DFT results

B2GP-PLYP-D3(BJ)//ωB97X-D3(BJ) gives C2H5Br(g) dissociating to CH2Br(g) and CH3(g) (parent molecule: bromoethane) (remark: not checked against measurements) a bond dissociation energy at 0 K of 3.74 eV.
DD-r²SCAN predicts that Re on Ga's site in InGaZnO4 (P2/m) (with its cations ordered, net spin 2 μB at charge +2 and 3 μB at charge +1) (remark: from an extrapolated curve; such values missed their lab check) has a relaxation energy (charge +1, from the geometry of charge +2) of 1.39 eV and a Huang Rhys factor (charge +1, from the geometry of charge +2) of 44.
r²SCAN+rVV10//rev-vdW-DF2 predicts that the (11-21) face of VSi2 (vanadium disilicide) (P6_222) (outer planes as cut: VSi2/VSi2/VSi/Si at depths of 0.0/0.4/0.7/0.8 Å) (remark: not checked against measurements) has a surface energy of 2.3 J/m².
RPBE//r²SCAN+rVV10 gives the etch step *WO2Cl + *Cl → WO2Cl2(g) (the W is an adatom, and takes Cl from the terrace) on W(110) with its terrace covered by 3.5 Cl per nm² (1.13 nm² surface cell) (remark: not checked against measurements) a reaction energy (to the separated products) of 3.04 eV, a reaction energy (to the adsorbed products, before desorption) of 0.34 eV and a desorption energy of the gaseous product of 2.71 eV.
harmonic transition-state theory on r²SCAN+rVV10//rev-vdW-DF2 predicts that the reaction CH3NC(CH3)NCHO* + O* → CH3NC(CH3)NCO* + OH* on Cu(111) (remark: the same calculation in rev-vdW-DF2 missed its lab check on barriers) has a log10 of the forward rate constant in s⁻¹ (200 °C, per site at unit coverages) of -0.3, a log10 of the forward rate constant in s⁻¹ (300 °C, per site at unit coverages) of 2.0, a log10 of the forward rate constant in s⁻¹ (400 °C, per site at unit coverages) of 3.7 and a log10 of the backward rate constant in s⁻¹ (300 °C, per site at unit coverages) of 2.0.
PBE0-D3(BJ)//ωB97X-D3(BJ) predicts that the gas-phase dissociative ionization e⁻ + GaMe2(OtBu) → GaMe2 + OtBu⁺ (rearranged) + 2 e⁻ (remark: not checked against measurements) has a thermochemical threshold energy at 0 K of 9.84 eV.
ωB97M-V//ωB97X-D3(BJ) predicts that gas-phase SH⁺ formation via e⁻ + LaCl2(SH) → LaCl2 + SH⁺ + 2e⁻ (remark: not checked against measurements) has a thermochemical threshold energy at 0 K of 14.44 eV.
r²SCAN on r²SCAN+rVV10 geometries predicts that a surface Ru atom (bonded to H and 9 Ru, and to O of the adsorbate; level with the adsorbate-free surface's top heavy atom) beside reacted O3 (split into H2O2 (with H2 from the slab, on Ru) and O (on Ru)) on H-covered Ru(0001) (θ = 1 ML, fcc sites) (adsorbed at a surface density of 0.99 × 10¹⁴ per cm²) (remark: other products may be lower) has a Bader charge of Ru (ground state) of 0.28 e and a Bader charge of Ru (with the core hole, counting its charge) of -0.04 e.
ωB97M-V without VV10//ωB97X-D3(BJ) gives gaseous CF3Br (name: bromotrifluoromethane) a dipole moment of 0.60 D and a mean static electronic polarizability of 5.75 Å³.
RPBE ΔSCF on r²SCAN+rVV10 geometries gives a Hf atom (bonded to 4 I, and to 2 O of the surface) of intact adsorbed HfI4 on Mo(110), with half a layer of O in threefold hollows (2×1) (coverage 0.89 per nm²) (remark: its lab check passed, but had no case like this; its calibration, in a metal, may not carry over; less sure for a transition metal in a compound) a core-level Hf 4f7/2 binding energy (from the Fermi level, calibrated to one measured line) of 15.95 eV.
r2SCAN meta-GGA predicts that interfacial Mn in the Mo(110)/Al2O3(0001) coincidence interface (alpha polymorph of Al2O3, Al-terminated) (solute at the most compressed of the Mo sites, 0.77 nm² of interface per solute, matching 11:4 surface unit cells, rotated 7.1°, Al2O3 at 2.4% and -3.9% strain) (remark: not checked against measurements; an idealized interface, with no sites tried inside the Al2O3; the cell's two interfaces act on each other across the thin layer) has a segregation energy from a substitutional site in bulk Mo (negative if bound) of -0.54 eV.
r²SCAN+rVV10//rev-vdW-DF2 gives the reaction CO* → C* + O* on Si-terminated CoSi2(111) precovered with 3.6 CO per nm² (surface cell area 1.12 nm²) (remark: the same calculation in rev-vdW-DF2 missed its lab check on clean surfaces' barriers) an activation barrier from the adsorbed reactant of 2.48 eV, a reverse activation barrier from the separately adsorbed products of 0.82 eV, an energy of the transition state relative to the gas-phase reactant of 1.41 eV and an energy of the transition state less that on the clean surface, both relative to the gas of 0.89 eV.
r²SCAN+rVV10 predicts that a freestanding (010)-oriented ZrO2 thin film 6 cation layers thick, cut from the ferroelectric orthorhombic Pca2_1 phase (polar axis along c, 1 NH3 adsorbed on each surface per 27 Å² cell) (remark: not checked against measurements; sensitive to the arrangement of H) has a magnitude of the difference between its faces' vacuum levels of 0.00 eV and a change in ionisation energy from the bare film (from the bulk band edge, mean of both faces) of -1.98 eV.
r2SCAN meta-GGA gives an excess Al atom in non-crystalline Al2SiO5 (charge state +3, averaged over the lowest-energy site in each cell) (remark: a learned potential made the glass) a Bader charge of Al of 2.59 e and a net spin moment of 0 μB.
ωB97M-V//ωB97X-D3(BJ) predicts that the gas-phase dissociation TaCl4(OEt)⁻ → TaCl4 + OEt⁻ (remark: not checked against measurements) has a dissociation energy at 0 K of 4.67 eV.
r²SCAN+rVV10//rev-vdW-DF2 predicts that the *Al(N(CH3)2)3 + *TiBr4 → *Al(N(CH3)2)3Br + *TiBr3 step over the Al-terminated γ-TiAl (110) facet (remark: this method puts whole depositions too far uphill; the energy of spin polarization is rev-vdW-DF2's; the slab's lower magnetic state isn't used) has a reaction energy (each species adsorbed separately) of 0.32 eV.
a collision-limit estimate on ωB97M-V//PBE0-D3(BJ) gives the gas-phase reaction BiMe2(SMe) → BiMe2 + SMe (remark: not checked against measurements) a log10 of an upper bound on the high-pressure rate constant in s⁻¹ (200 °C) of -5.9, a log10 of an upper bound on the high-pressure rate constant in s⁻¹ (300 °C) of -1.7 and a log10 of an upper bound on the high-pressure rate constant in s⁻¹ (400 °C) of 1.3.
r²SCAN+rVV10//rev-vdW-DF2 predicts that the elementary step Rh(C2H4)(PF3)2* → Rh(PF3)2* + C2H4* on RhAl(110) with mixed Al/Rh termination (remark: this method puts whole depositions too far uphill) has a reaction energy (each species adsorbed separately) of -0.62 eV.
HISS gives a near-interface Si dangling bond with three O back-bonds at SiO2/Si-strained Si0.75Ge0.25(001) (3.6 Å into the amorphous SiO2 from interface 2, total charge 0, reaction: Si• + HF → Si-F + H) (remark: one path at one site in one model; the released atom ends up bonded, not free; not checked against measurements) a forward barrier of 1.21 eV.
scalar-relativistic r²SCAN predicts that an isolated neutral Tc–In atom pair (state: lowest found, ratio: interaction energy / unscreened nuclear repulsion energy) (remark: not checked against measurements; r2SCAN's free Tc atom has a configuration that isn't the lowest in CCSD(T)) has a screening function (1.1 Å apart) of 0.00545, a screening function (1.2 Å apart) of 0.00394, a screening function (1.3 Å apart) of 0.00283, a screening function (1.4 Å apart) of 0.00204, a screening function (1.5 Å apart) of 0.00144 and a screening function (1.6 Å apart) of 0.000997.
r²SCAN-D4/SMD//B3LYP-D4 gives the aqueous cleavage of the Ga-P bond of Ga(OH)2(H2O)-PH2 (a cluster model of GaP) by acid hydrolysis with H3O⁺ (3 further explicit waters, etchant at 1 mol/L, hydrolysis) (remark: this method missed its lab check; includes the metal's uptake of water; the metal may hold too few waters) a Gibbs energy of the reactant complex relative to the separated reactants (25 °C) of -20.0 kJ/mol, a Gibbs energy of the first transition state relative to the separated reactants (H transfer, 25 °C) of 31.9 kJ/mol, a Gibbs energy of the intermediate relative to the separated reactants (with the bond whole and no new group other than water on the metal, 25 °C) of -2.6 kJ/mol and a Gibbs energy of the product complex relative to the separated reactants (25 °C) of -16.2 kJ/mol.
HSE06 hybrid DFT gives Ni on Hf's site in monoclinic HfO2 (P21/c) a distance from the Ni atom to its nearest neighbour, O (charge +2) of 1.84 Å, a displacement of the Ni atom from the lattice site (charge +2) of 0.42 Å, a distance from the Ni atom to its nearest neighbour, O (charge +1) of 1.85 Å, a displacement of the Ni atom from the lattice site (charge +1) of 0.42 Å, a distance from the Ni atom to its nearest neighbour, O (charge -1) of 1.86 Å and a displacement of the Ni atom from the lattice site (charge -1) of 0.32 Å.
optB86b-vdW gives a bilayer of H-WSTe (S-W-Te from the bottom) on WSe2 in AbA BcB stacking (stacking order: bottom → top, anions: uppercase, in-plane lattices: strained to match) (remark: not checked against measurements) an electrostatic potential step (vacuum above minus below) of 1273.4 mV, an interlayer shear mode of rigid layers of 16.1 cm-1 and an interlayer breathing mode of rigid layers of 26.0 cm-1.
r2SCAN meta-GGA predicts that Hf0.5Zr0.5O2 (polar orthorhombic, No. 29) doped with Ga on 3.12% of cation sites and F on 1.56% of anion sites (zero stress, single Zr16Hf15GaO63F SQS, homogeneous polarization switching via the tetragonal phase) (remark: not checked against measurements) has a switching barrier of 57.7 meV per formula unit, an energy of the reversed state relative to the start, with the dopants left in place of 10.8 meV per formula unit and a spontaneous polarization (half the charge switched along c) of 48.4 μC/cm².